Calculated properties

free-standing 2H-WSe2 monolayer with an adsorbed Ag atom by rev-vdW-DF2 -> stable charge state at midgap Fermi level 0.00 e